formula; system; theory; remark; result
reaction W((CH3)3CN)2(N(CH3)2)* → W((CH3)3CN)(N(CH3)2)* + (CH3)3CN* on W(110); -; r2SCAN+rVV10//rev-vdW-DF2; this method puts whole depositions too far uphill; reaction energy for separately adsorbed reactants and products -1.32 eV
the reaction CH3C(CH2)OH* → CH2C(CH2)OH* + H* on Ni(111); -; rev-vdW-DF2; not checked against measurements; reaction energy for separately adsorbed reactants and products -0.20 eV
SiH3Cl_ad → SiH3_ad + Cl_ad on TiSi2(021) (C49 phase, Si termination, axes b > c > a); -; rev-vdW-DF2; not checked against measurements; reaction energy for separately adsorbed reactants and products -1.29 eV
amorphous HfO2 film surface with an areal OH density of 6.7/nm²; "reaction O-H* + Hf(NMe2)4 → O-Hf(NMe2)3* + HNMe2 (Hf(NMe2)4 = tetrakis(dimethylamido)hafnium) at a full inhibitor layer of hexamethyldisilazane (bound by SiMe3(NHSiMe3) + H* → SiC3H9* + SiC3H11N; 2.5 per nm²), less one molecule per cell,, supercell area of 1.19 nm²"; HSE06-D3(BJ)//r2SCAN+rVV10; "not checked against measurements; one patch of a glass that a learned potential made; the separated products may be too high"; overall energy change of reaction from isolated reactants to isolated products -1.64 eV
CH3C(CH2)(CH3)NH2* → CH3C(CH)(CH3)NH2* + H* on Mo(110); -; RPBE//rev-vdW-DF2; not checked against measurements; reaction energy for separately adsorbed reactants and products -0.49 eV
the reaction SiI2CH3* → SiICH3* + I* on Si-terminated TaSi2(10-12); -; RPBE//rev-vdW-DF2; "not checked against measurements; the surface itself rearranges"; reaction energy for separately adsorbed reactants and products -0.18 eV
reaction MoH2Cp2* → MoH2(cyclo[CCHCHCHCH])(Cp)* + H* on Si-terminated tetragonal MoSi2(112); -; optB88-vdW//rev-vdW-DF2; this method puts whole depositions too far uphill; reaction energy for separately adsorbed reactants and products -1.11 eV
amorphous Si3N4 with 4.3 NH2 and 4.3 NH per nm², carrying the product of N-H* + Mo(NMe2)4 → N-Mo(NMe2)3* + HNMe2; reaction Mo(NMe2)3* + H2 → MoH(NMe2)2* + HNMe2, supercell area of 1.16 nm²; ωB97M-V//r2SCAN+rVV10; "not checked against measurements; a structure isn't fully relaxed; its edge-sharing tetrahedra may be unusually reactive; one patch of a glass that a learned potential made; the reference surface relaxed to a lower form; the slab has a lower form"; "final-state energy with products adsorbed, relative to reactants at infinite separation 0.16 eV; overall energy change of reaction from isolated reactants to isolated products 0.82 eV; by-product desorption energy 0.66 eV"
amorphous Al2O3 film surface with an areal OH density of 7.2/nm²; reaction SiMe2(nBu)(NMe2) → SiMe2(nBu)* + NMe2* (SiMe2(nBu)(NMe2) = butyl(dimethylamino)dimethylsilane), supercell area of 2.22 nm²; HSE06-D3(BJ)//r2SCAN+rVV10; "not checked against measurements; one patch of a glass that a learned potential made; the slab has a lower form"; final-state energy with products adsorbed, relative to reactants at infinite separation 0.00 eV
otherwise H-covered 4H-SiC(0001) with bilayer steps; reaction Cl* + H* → HCl(g) (recombinative desorption) at an atom of a step's edge and the lower terrace's nearest (C-Cl and Si-H), 2.62 nm² cell; RPBE//r2SCAN+rVV10; not checked against measurements; "reaction energy including product desorption 1.84 eV; reaction energy with products still adsorbed 1.90 eV; product desorption energy -0.06 eV"
the reaction hfac* + CH3OH* → Hhfac* + CH3O* on Ru(0001); Hhfac: hexafluoroacetylacetone (enol), hfac: hexafluoroacetylacetonate; rev-vdW-DF2; not checked against measurements; reaction energy for separately adsorbed reactants and products -0.22 eV
reaction Ir(Me-amd)(CO)2* → Ir(CO)2* + Me-amd* on Ir(111); Me-amd: N,N'-dimethylacetamidinate; RPBE//rev-vdW-DF2; this method puts whole depositions too far uphill; reaction energy for separately adsorbed reactants and products -0.07 eV
the reaction Mo(N(CH3)2)* → Mo* + N(CH3)2* on Si-terminated Mo5Si3(110); -; rev-vdW-DF2; this method puts whole depositions too far uphill; reaction energy for separately adsorbed reactants and products 0.37 eV
Al2SiO5 (amorphous); reaction Al-O + HF → Al-F + H-O of one molecule with one Al-O bond, at one 1.72 Å bond selected for a low transition-state energy, attacked Al coordinated by 4 O, leaving O by 1 Si and 1 Al, Al–O–Si angle 121°; rev-vdW-DF2 on r2SCAN+rVV10 geometries; "the same calculation in r2SCAN+rVV10 missed its lab check on reaction energies; a learned potential made the glass; other bonds change too; the search is unsure in glasses with a metal; the attacked bond doesn't fully break"; reaction energy relative to the gas-phase molecule and the pristine glass (negative = exothermic) -1.42 eV
CoAl(110) surface reaction AlH(N(CH3)2) → Al(N(CH3)2) + H (Al/Co termination, all species adsorbed); -; rev-vdW-DF2; this method puts whole depositions too far uphill; reaction energy for separately adsorbed reactants and products -0.13 eV
the reaction Al(CH3CH(CH2)CH3)(Cp)* → Al(Cp)* + CH3CH(CH2)CH3* on Al-terminated θ-CuAl2(001); -; rev-vdW-DF2; "this method puts whole depositions too far uphill; a bond is so stretched that an adsorbate may be little more than its pieces"; reaction energy for separately adsorbed reactants and products 0.01 eV
elementary step Al(CH3)I2* → AlI2* + CH3* on Al-terminated γ-phase TiAl(110); -; rev-vdW-DF2; this method puts whole depositions too far uphill; reaction energy for separately adsorbed reactants and products 0.18 eV
otherwise hydrogen-terminated Ge(110) surface; reaction SnCl4(g) → SnCl3* + Cl* (dissociative adsorption) at two bonded surface atoms (bare Ge and bare Ge), surface supercell of 1.36 nm²; RPBE//r2SCAN+rVV10; not checked against measurements; reaction energy ΔE, separated reactants → product -1.09 eV
surface-fluorinated wurtzite ZnO(10-10), θ(F) = 11.9 nm⁻²; ligand transfer F* + GaCl3 → Cl* + GaFCl2, which hands Cl to a top Zn atom (originally bonded to 4 F and 1 O), cell area 1.34 nm²; HSE06-D3(BJ)//r2SCAN+rVV10; "not checked against measurements; a surface atom is also pulled from its site; the surface is metastable, as it has a lower form"; reaction energy from the separated reactants to the adsorbed products, before desorption -1.27 eV
the reaction CHCHCHCCH* → CHCHCHC* + CH* on Ni/Si-terminated NiSi(010) (axes b < a < c); -; optB88-vdW//rev-vdW-DF2; "not checked against measurements; the surface itself rearranges"; reaction energy for separately adsorbed reactants and products -0.45 eV
pristine GaN(10-10); "etch step *Ga + *NH2 + HCl(g) → *Ga-Cl + NH3(g) (HCl turning NH2 into NH3; once the site has reacted with 2 HCl), in-plane cell area of 0.99 nm²"; HSE06-D3(BJ)//r2SCAN+rVV10; not checked against measurements; relative energy of the separated products (separated reactants = 0) 0.11 eV
Ti(CH3)2* → Ti(CH2)(CH3)* + H* on N/Ti-terminated TiN(100); -; rev-vdW-DF2; this method puts whole depositions too far uphill; reaction energy for separately adsorbed reactants and products 1.03 eV
reaction Al(C2H5)(EtCp)* → Al(C2H5)* + (EtCp)* on Al/Ir-terminated IrAl(110); -; rev-vdW-DF2; this method puts whole depositions too far uphill; reaction energy for separately adsorbed reactants and products -0.02 eV
the reaction iPr-amd* + CH3CH2OH* → HiPr-amd* + CH3CH2O* on Co(0001); HiPr-amd: N,N'-diisopropylacetamidine, iPr-amd: N,N'-diisopropylacetamidinate; RPBE//rev-vdW-DF2; not checked against measurements; reaction energy for separately adsorbed reactants and products -0.01 eV
the reaction AlHCl2* → AlCl2* + H* on Al-terminated RuAl(100); -; r2SCAN+rVV10//rev-vdW-DF2; this method puts whole depositions too far uphill; reaction energy for separately adsorbed reactants and products 1.12 eV
the reaction cyclo[CH2CH2CHCHCH]* → CpH* + H* on Si-terminated NbSi2(10-12); -; RPBE//rev-vdW-DF2; not checked against measurements; reaction energy for separately adsorbed reactants and products 0.24 eV
Ta(NH3)F3_ads → Ta(NH2)(HF)F2_ads on TaN(10-11) (ε phase, N surface termination); -; r2SCAN+rVV10//rev-vdW-DF2; this method puts whole depositions too far uphill; reaction energy for separately adsorbed reactants and products 1.29 eV
hydrogenated amorphous silicon, with 10% H (modelled as H12Si108); reaction Si-H + HF → Si-F + H2 of one molecule with one Si-H bond, at one 1.5 Å bond picked as typical, with the attacked Si bonded to H at 1.50, Si at 2.35, Si at 2.36 and Si at 2.36 Å, and the leaving H to 1 Si; r2SCAN on r2SCAN+rVV10 geometries; "the same calculation in r2SCAN+rVV10 missed its lab check on reaction energies; a learned potential made the glass; some cells of the glass have a lower form"; ΔE_r (free gas + empty glass → reacted glass + free gaseous byproduct, < 0 if favorable) -0.95 eV
cyclo[C(O)CH2CHCHCHCHCHCH]_ads → cyclo[C(O)CHCHCHCHCHCHCH]_ads + H_ads at the copper (111) surface; -; RPBE//rev-vdW-DF2; not checked against measurements; reaction energy for separately adsorbed reactants and products 0.28 eV
Si(100) 2×1 with both atoms of every dimer bearing one F; etch step (*Si)2(*SiF)Si• + PF5(g) → (*Si)2(*SiF)SiF + PF4(g) (the dangling bond taking F from PF5), cell area 1.18 nm²; HSE06-D3(BJ)//r2SCAN+rVV10; "not checked against measurements; its electronic state is in doubt"; reaction energy from the separated reactants to the adsorbed products, before desorption 0.46 eV
Cu2O(100) with 5.6 bridging OH/nm² (model of native copper oxide); "reaction Mo(NMe2)4 → Mo(NMe2)3* + NMe2* (with further changes of bonds; Mo(NMe2)4 = tetrakis(dimethylamido)molybdenum), supercell area of 1.43 nm²"; optB88-vdW//r2SCAN+rVV10; "not checked against measurements; other bonds change too"; final-state energy with products adsorbed, relative to reactants at infinite separation -1.62 eV
OH-covered a-SiO2 with 4.1 OH nm⁻²; "reaction O-H* + O-Hf(OMe)3* → (O)2Hf(OMe)2* + MeOH (later ligand exchange; following O-H* + Hf(OMe)4 → O-Hf(OMe)3* + MeOH; the grafted Hf is bonded to one O and two OH of the surface), surface supercell of 1.45 nm²"; r2SCAN+rVV10; "not checked against measurements; one patch of a glass that a learned potential made"; "reaction energy including product desorption 0.57 eV; reaction energy with products still adsorbed -0.17 eV; product desorption energy 0.74 eV"